Formula & Symmetry & System & Theory & Energy of formation [eV] \\
\hline
PdLa & Cmcm, #63 & neutral La-site vacancy, at the La-rich extreme & r2SCAN meta-GGA & 2.71 \\
PtLaCa & F$\bar{4}$3m, #216 & neutral Pt-site vacancy, at the Pt-rich extreme & r2SCAN meta-GGA & 3.04 \\
Ti$_{4}$Sr$_{3}$BaO$_{12}$ & P4/mmm, #123 & neutral Ti-site vacancy, Ti-rich environment, lattice site 2h, frac. coords 0.5 0.5 0.13 & r2SCAN meta-GGA & 13.58 \\
BaSe$_{3}$ & P$\bar{4}$2$_{1}$m, #113 & neutral Se-site vacancy, Se-rich growth conditions, 2c site at fractional coordinates (0, 0.5, 0.17) & r2SCAN+rVV10 & 0.95 \\
InPd$_{2}$La & P6$_{3}$/mmc, #194 & neutral La-site vacancy, at the La-rich extreme & r2SCAN meta-GGA & 3.95 \\
In$_{5}$RhY$_{3}$ & P$\bar{6}$2m, #189 & neutral Rh-site vacancy, at the Rh-rich extreme & r2SCAN meta-GGA & 2.19 \\
InPd$_{2}$ & Pnma, #62 & neutral In-site vacancy, at the In-rich extreme & r2SCAN meta-GGA & 2.62 \\
CoScB$_{4}$ & Pbam, #55 & neutral Co-site vacancy, at the Co-rich extreme & r2SCAN meta-GGA & 2.37 \\
Ti$_{5}$BaO$_{11}$ & P2$_{1}$/c, #14 & neutral Ba-site vacancy, at the Ba-rich extreme & r2SCAN meta-GGA & 11.12 \\
Ni20AlB14 & Fm-3m & neutral Al vacancy, Al-rich & r2SCAN meta-GGA & 2.74 \\
Se$_{2}$O$_{5}$ & P2$_{1}$/c, #14 & neutral O-site vacancy, 4e site (0.21, 0.15, 0.04), under O-rich conditions & r2SCAN+rVV10 & 0.17 \\
Ni$_{3}$MgC & Pm$\bar{3}$m, #221 & neutral Mg-site vacancy, at the Mg-rich extreme & r2SCAN meta-GGA & 2.01 \\
Pt$_{2}$LaSi$_{2}$ & P4/nmm, #129 & neutral Pt-site vacancy, lattice site 2a (0.75 0.25 0), μ_Pt at the Pt-rich limit & r2SCAN meta-GGA & 1.88 \\
beta-MnO2 & P42/mnm & neutral Mn vacancy, Mn-rich & r2SCAN+U & 10.53 \\
marcasite-type RuSb2 & Pnnm & neutral Sb vacancy, Sb-rich & r2SCAN meta-GGA & 3.40 \\
WNiBa$_{2}$O$_{6}$ & Fm$\bar{3}$m, #225 & neutral Ba-site vacancy, at the Ba-rich extreme & r2SCAN+U & 10.02 \\